Calculated properties

Q: What does HSE06 give for substitutional Mg on the B site adjacent to substitutional Mg on the B site in h-BN (at the measured lattice, charge -1, spin 1/2, about C1 symmetry, nucleus: B with 3 N at 1.38 to 1.46 Å, 1.38 Å from the atom with the most spin) (remark: this charge is never the stable one; in a test radical the isotropic part was over 25% off the all-electron value)?
A: The ¹¹B isotropic HFCC is -27.9 MHz and the b(¹¹B) (A∥ = a + 2b) is 5.00 MHz.